{"compound": "bilayer of BiTeBr (Te-Bi-Br from the bottom) on BiTeBr (Br-Bi-Te from the bottom) in AcB BaC stacking", "system": "sites labeled bottom to top, uppercase for anions and lowercase for cations", "method": "HSE06-D3(BJ) on r²SCAN+rVV10 geometries", "remark": "not checked against measurements; sensitive to the layer spacing, which this method didn't relax", "stacking energy relative to AcB CbA [meV per unit cell]": 157.14}
{"compound": "bilayer of SnSSe (S-Sn-Se from the bottom) on SnSSe (Se-Sn-S from the bottom) midway between AcB CbA and AcB AcB stacking", "system": "sites labeled bottom to top, uppercase for anions and lowercase for cations", "method": "HSE06-D3(BJ) on r²SCAN+rVV10 geometries", "remark": "not checked against measurements; sensitive to the layer spacing, which this method didn't relax", "stacking energy relative to AcB CbA [meV per unit cell]": 15.67}